We ran LDA on Hf6TeSe3 in Amm2 (+0.5% biaxial strain in the (001) plane) and found that its calculated band gap is 0.00 eV.
When MoPt₂ in #227 is calculated with r²SCAN, the calculated band gap is 0.00 eV.
We ran PET-OMAD-S+D3(BJ) (machine-learned potential) on AlAuI₄ in #82 and found that its elastic constant C44 is 14.63 GPa, its Poisson's ratio (Hill average) is 0.271, its longitudinal speed of sound in a polycrystal is 2.243 km/s, its transverse speed of sound in a polycrystal is 1.257 km/s and its elastic Debye temperature is 129.2 K.
We ran GGA-PBEsol on CuAlSTe in Cc (remark: without LO-TO splitting) and found that its highest zone-center phonon frequency is 411 cm⁻¹.
We ran DD-RSH-CAM+SOC on AgBr₃I₂Tl₄ in #12 (on the lattice of Tl4InBr3I2) and found that its calculated band gap is 3.43 eV.
We ran r²SCAN on Ga7P2N3Sb2 in R3m and found that its density of states within about 0.4 eV of the Fermi level is 0.171 states/eV per atom.
When Al₃GaGe₄Mn₄ in #107 is calculated with PBEsol+SOC, the net magnetic moment is 0.70 μB per atom.
When Br₆CaLaNa in #143 (on the lattice of NaSrLaBr6) is calculated with HSE06, the lowest optical phonon at the zone centre (negative if imaginary) is 50.64 cm⁻¹.
When Cd₃Mg₂S₃Se₂ in #160 is calculated with MACE-MPA-0 (machine-learned potential), the formation energy is -0.92 eV per atom.
We ran HSEsol+SOC on Al₂MoPt in #123 and found that its calculated band gap is 0.00 eV.
We ran GGA-PBEsol on H₂K₂Pd in #139 and found that its highest zone-centre vibration of the computed cell is 1697 cm⁻¹.
When CdHgS₂ in #160 is calculated with Stillinger-Weber (force field), the lowest optical phonon at the zone centre (negative if imaginary) is 44.84 cm⁻¹.
When CdZn3S2Te2 in Pm is calculated with r²SCAN, the lowest optical phonon at the zone centre (negative if imaginary) is 45.65 cm⁻¹.
When NRhTi₂ in #166 is calculated with HISS, the volume is 12.0 Å³ per atom.
When As₅Ga₃In₄Sb₂ in #160 is calculated with GGA-PBEsol, the volume is 27.5 Å³ per atom.
When Rh₂W in #63 is calculated with LDA, the density of states within about 0.2 eV of the Fermi level is 0.798 states/eV per atom.
When MoZnInF6 in P312 is calculated with r²SCAN, the volume is 17.1 Å³ per atom.
We ran PET-MAD-S 1.6 (machine-learned potential) on Mg2PbS3 in P-3m1 and found that its shear modulus (Hill average) is 43.07 GPa, its Young's modulus (Hill average) is 107.1 GPa, its elastic constant C11 is 118.2 GPa, its elastic constant C12 is 40.92 GPa, its elastic constant C13 is 42.78 GPa and its elastic constant C33 is 137.8 GPa.
We ran LDA on L21 AlNi₂Ta (on the lattice of TaNi2Ga) and found that its net magnetic moment is 0.00 μB per atom.
We ran r2SCAN+SOC on CGeSi₁₀ in #8 and found that its calculated band gap is 0.00 eV.
We ran PET-OMAD-S (machine-learned potential) on BeCdHgS₃ in #8 and found that its volume is 21.1 Å³ per atom.
We ran AM05 on AgAlCuPt in #47 and found that its volume is 14.1 Å³ per atom.
We ran r2SCAN+D3(BJ) on BeS in P63/mmc and found that its density is 2.808 g/cm³, its mean distance to the nearest neighbour is 2.299 Å, its lattice constant a is 3.279 Å, its lattice constant c is 5.219 Å and its shortest distance from Be to another atom is 2.299 Å. In experiments on BeS (cubic, F-43m), the density is 2.36 g/cm³ (298 K).
When NbP₂ in #71 is calculated with PET-OMat-S (machine-learned potential), the volume is 16.4 Å³ per atom.